Calculated properties

The Pb(In) defect in a sheet of ordered In₀.₅Ga₀.₅Se (1 in every 9 substituted) was studied in r2SCAN (remark: doubtful), where its EA equals 4.80 eV.

Within SCAN, a (100) slab of ordered AlP₀.₈As₀.₂ (I-4) (film thickness 17.4 Å) is found to have an EA of 4.65 eV.